{"compound": "clean Co(0001) single-crystal surface", "system": "ordered monolayer of the phosphonic acid C12H27O3P (R-PO(OH)2 → RPO3* + H2, R = dodecyl), molecules packed at 3.17 per nm², 1 to a cell", "method": "rev-vdW-DF2", "number of gauche dihedrals in the tail chains [per cell]": 0, "average number of molecule–surface bonds [per molecule]": 4, "mean O_ads–Co_surf bond length [angstrom]": 2.01}
{"compound": "clean Cu(100) single-crystal surface", "system": "ordered monolayer of the alkyne C10H18 (R-C≡CH → RCC* + ½ H2, R = octyl), molecules packed at 3.94 per nm², 1 to a cell", "method": "rev-vdW-DF2", "number of gauche dihedrals in the tail chains [per cell]": 0, "average number of molecule–surface bonds [per molecule]": 6, "mean C_ads–Cu_surf bond length [angstrom]": 2.13}
{"compound": "bare (111) surface of Cu₂O", "system": "ordered monolayer of the thiol C11H24S (R-SH → RS* + H*, R = undecyl, H* on a surface anion), molecules packed at 4.84 per nm², 3 to a cell", "method": "rev-vdW-DF2", "remark": "a non-stoichiometric surface may be more stable; the molecules pull a cation off the surface, and may etch it", "number of gauche dihedrals in the tail chains [per cell]": 0, "average number of molecule–surface bonds [per molecule]": 2, "mean S_ads–Cu_surf bond length [angstrom]": 2.16}
{"compound": "bare anatase TiO2(101)", "system": "ordered monolayer of the phosphonic acid C12H27O3P (R-PO(OH)2 → RPO3H* + H*, R = dodecyl, H* on a surface anion), 3.45 molecules per nm², 2 per cell", "method": "rev-vdW-DF2", "number of gauche dihedrals in the tail chains [per cell]": 0, "average number of molecule–surface bonds [per molecule]": 1.5, "mean O_ads–Ti_surf bond length [angstrom]": 2.00}
{"compound": "bare (100) surface of TiN", "system": "ordered monolayer of the phosphonic acid C10H6F17O3P (R-PO(OH)2 → RPO3* + H2, R = 1H,1H,2H,2H-perfluorodecyl), molecules packed at 2.8 per nm², 1 to a cell", "method": "rev-vdW-DF2", "number of gauche dihedrals in the tail chains [per cell]": 0, "average number of molecule–surface bonds [per molecule]": 3, "mean O_ads–Ti_surf bond length [angstrom]": 2.02}
{"compound": "clean Mo(110) single-crystal surface", "system": "ordered monolayer of the carboxylic acid C5H10O2 (R-COOH → RCOO* + ½ H2, R = butyl), molecules packed at 4.77 per nm², 1 to a cell", "method": "rev-vdW-DF2", "remark": "a carboxylate has bent over, and binds through its carbon too", "number of gauche dihedrals in the tail chains [per cell]": 0, "average number of molecule–surface bonds [per molecule]": 6, "mean O_ads–Mo_surf bond length [angstrom]": 2.17, "mean C_ads–Mo_surf bond length [angstrom]": 2.45}
{"compound": "clean W(110) single-crystal surface", "system": "ordered monolayer of the amine C8H19N (R-NH2 → RNH2*, R = octyl), molecules packed at 4.04 per nm², 2 to a cell", "method": "rev-vdW-DF2", "number of gauche dihedrals in the tail chains [per cell]": 0, "average number of molecule–surface bonds [per molecule]": 1, "mean N_ads–W_surf bond length [angstrom]": 2.31}
{"compound": "bare monoclinic ZrO2(-111)", "system": "ordered monolayer of the phosphonic acid C12H27O3P (R-PO(OH)2 → RPO3H* + H*, R = dodecyl, H* on a surface anion), 4.51 molecules per nm², 2 per cell", "method": "rev-vdW-DF2", "remark": "a proton has passed between the heads, so the equation gives their average form", "number of gauche dihedrals in the tail chains [per cell]": 0, "average number of molecule–surface bonds [per molecule]": 1.5, "mean O_ads–Zr_surf bond length [angstrom]": 2.18}
{"compound": "alpha-phase Al₂O₃ with a clean exposed (0001) plane", "system": "ordered monolayer of the carboxylic acid C11H5F17O2 (R-COOH → RCOO* + H*, R = 1H,1H,2H,2H-perfluorodecyl, H* on a surface anion), molecules packed at 2.04 per nm², 2 to a cell", "method": "rev-vdW-DF2", "remark": "a surface atom has sunk, which raises the work function, and another form may be as low", "number of gauche dihedrals in the tail chains [per cell]": 0, "average number of molecule–surface bonds [per molecule]": 2, "mean O_ads–Al_surf bond length [angstrom]": 1.85, "F_ads–Al_surf bond distance [angstrom]": 2.02}
{"compound": "bare Ta(110)", "system": "ordered monolayer of the phosphonic acid C18H39O3P (R-PO(OH)2 → RPO3H* + ½ H2, R = octadecyl), 3.72 molecules per nm², 2 per cell", "method": "rev-vdW-DF2", "number of gauche dihedrals in the tail chains [per cell]": 0, "average number of molecule–surface bonds [per molecule]": 3.5, "mean O_ads–Ta_surf bond length [angstrom]": 2.27}
{"compound": "clean Ni(111) single-crystal surface", "system": "ordered monolayer of the thiol C4H10S (R-SH → RS* + ½ H2, R = butyl), molecules packed at 5.5 per nm², 2 to a cell", "method": "rev-vdW-DF2", "number of gauche dihedrals in the tail chains [per cell]": 0, "average number of molecule–surface bonds [per molecule]": 3, "mean S_ads–Ni_surf bond length [angstrom]": 2.30}
{"compound": "(2×1)-reconstructed Si(100) surface with each dimer atom capped by a single H", "system": "ordered monolayer of the alkene C12H7F17 (Si-H* + R-CH=CH2 → Si-CH2CH2R*, R = 1H,1H,2H,2H-perfluorodecyl), molecules packed at 3.38 per nm², 2 to a cell", "method": "rev-vdW-DF2", "number of gauche dihedrals in the tail chains [per cell]": 0, "average number of molecule–surface bonds [per molecule]": 1, "mean C_ads–Si_surf bond length [angstrom]": 1.92}
{"compound": "clean Ru(0001) single-crystal surface", "system": "ordered monolayer of the carboxylic acid C11H5F17O2 (R-COOH → RCOO* + ½ H2, R = 1H,1H,2H,2H-perfluorodecyl), molecules packed at 2.65 per nm², 1 to a cell", "method": "rev-vdW-DF2", "number of gauche dihedrals in the tail chains [per cell]": 0, "average number of molecule–surface bonds [per molecule]": 2, "mean O_ads–Ru_surf bond length [angstrom]": 2.09}
{"compound": "clean Au(111) single-crystal surface", "system": "ordered monolayer of the thiol C11H25NS (R-SH → RS* + ½ H2, R = 11-aminoundecyl), molecules packed at 5.49 per nm², 2 to a cell", "method": "rev-vdW-DF2", "remark": "without the metal adatoms that real thiolates bind; without the herringbone reconstruction", "number of gauche dihedrals in the tail chains [per cell]": 0, "average number of molecule–surface bonds [per molecule]": 1.5, "mean S_ads–Au_surf bond length [angstrom]": 2.45}
{"compound": "bare monoclinic HfO2(-111)", "system": "ordered monolayer of the thiol C11H24S (R-SH → RS* + H*, R = undecyl, H* on a surface anion), 2.29 molecules per nm², 1 per cell", "method": "rev-vdW-DF2", "number of gauche dihedrals in the tail chains [per cell]": 0, "average number of molecule–surface bonds [per molecule]": 2, "mean S_ads–Hf_surf bond length [angstrom]": 2.74}
{"compound": "bare wurtzite ZnO(10-10)", "system": "ordered monolayer of the thiol C8H18S (R-SH → RS* + H*, R = octyl, H* on a surface anion), molecules packed at 2.98 per nm², 1 to a cell", "method": "rev-vdW-DF2", "number of gauche dihedrals in the tail chains [per cell]": 0, "average number of molecule–surface bonds [per molecule]": 2, "mean S_ads–Zn_surf bond length [angstrom]": 2.42}
{"compound": "clean Ir(111) single-crystal surface", "system": "ordered monolayer of the thiol C12H26S (R-SH → RS* + ½ H2, R = dodecyl), molecules packed at 3.93 per nm², 1 to a cell", "method": "rev-vdW-DF2", "number of gauche dihedrals in the tail chains [per cell]": 0, "average number of molecule–surface bonds [per molecule]": 3, "mean S_ads–Ir_surf bond length [angstrom]": 2.56}
{"compound": "clean Ag(111) single-crystal surface", "system": "ordered monolayer of the thiol C10H5F17S (R-SH → RS* + ½ H2, R = 1H,1H,2H,2H-perfluorodecyl), molecules packed at 3.47 per nm², 1 to a cell", "method": "rev-vdW-DF2", "remark": "without the metal adatoms that real thiolates bind", "number of gauche dihedrals in the tail chains [per cell]": 0, "average number of molecule–surface bonds [per molecule]": 3, "mean S_ads–Ag_surf bond length [angstrom]": 2.68}
{"compound": "silanol-terminated alpha-quartz SiO₂(0001) (9.7 OH nm⁻², all geminal)", "system": "ordered monolayer of the aminosilane C16H34F3NSi (O-H* + R-SiMe2(NMe2) → O-SiMe2R* + HNMe2, R = 12,12,12-trifluorododecyl), molecules packed at 3.25 per nm², 2 to a cell", "method": "rev-vdW-DF2", "number of gauche dihedrals in the tail chains [per cell]": 0, "average number of molecule–surface bonds [per molecule]": 1, "mean Si_ads–O_surf bond length [angstrom]": 1.69}
{"compound": "bare GaN(10-10)", "system": "ordered monolayer of the thiol C8H18S (R-SH → RS* + H*, R = octyl, H* on a surface anion), 3.04 molecules per nm², 1 per cell", "method": "rev-vdW-DF2", "number of gauche dihedrals in the tail chains [per cell]": 0, "average number of molecule–surface bonds [per molecule]": 1, "S_ads–Ga_surf bond distance [angstrom]": 2.25}